Sr<sub>2</sub>PdZn in #160, Pd<sub>Zn</sub> (q = 0) defect, relative to the pure elements, supercell of 28 atoms; DFT-r2SCAN; formation enthalpy -0.39 eV
RbScTe2 in R3m, Se substituting for Te (site 2 of 2), 1 in 14; DFT-r2SCAN; a 4.300 angstrom; unit-cell parameter c 25.51 angstrom; mean dopant–neighbour distance over the 3 closest atoms 2.772 angstrom; relative change in mean atomic volume -1.368 %
BaCF in #12; PET-MAD-S 1.6 (machine-learned potential); cell volume per atom 21.5 Å³ per atom
(0 0 1)-oriented TiVO<sub>4</sub> surface in #11, t<sub>film</sub> = 17.9 Å; DFT-PBEsol; maximum spin magnetic moment on a single atom 0.720 μ_B
(11-20)-oriented FeCo<sub>2</sub>Ni<sub>2</sub> surface in #160, t<sub>film</sub> = 3.7 Å; DFT-r2SCAN; work function Φ 4.16 eV
Sr<sub>3</sub>Pd<sub>7</sub>Ag<sub>2</sub> in #12; DFT-r2SCAN; a 9.600 angstrom; lattice parameter b 5.542 angstrom; unit-cell parameter c 9.525 angstrom
Pd<sub>2</sub>AgZn in #225, Co<sub>Pd</sub> defect, on 1 of 16 sublattice sites; DFT-r2SCAN (remark: doubtful: the run may have ended in a false, metastable or unconverged electronic or spin state); N(E) within ~0.4 eV of E<sub>F</sub> 0.305 states/eV per atom; spin polarization P close to the Fermi level -23.67 %; total spin moment m<sub>s</sub> of the cell 1.284 μ_B; maximum spin magnetic moment on a single atom 1.836 μ_B
(1 0 0)-oriented Sr<sub>2</sub>MnO<sub>3</sub>F surface in #129, t<sub>film</sub> = 5.7 Å; HSE12s (remark: not the ground state); maximum spin magnetic moment on a single atom 3.506 μ_B
Sc<sub>3</sub>Pt<sub>2</sub>Al in #12, Cd<sub>Al</sub> defect, on 1 of 6 sublattice sites; DFT-HSE06; ΔE<sub>sub</sub> 0.56 eV
TiRhCo<sub>4</sub> in #216, V<sub>Rh</sub> (q = 0) defect, relative to the pure elements, supercell of 24 atoms; optPBE-vdW (remark: doubtful); formation enthalpy 2.59 eV
Ca<sub>6</sub>Zn<sub>5</sub>Sn in #71; DFT-PBEsol; enthalpy of formation -0.31 eV per atom
LuZn<sub>12</sub> in #12, In<sub>Zn</sub> defect (10-fold site), on 1 of 24 sublattice sites; DFT-PBEsol; ΔE<sub>sub</sub> 0.85 eV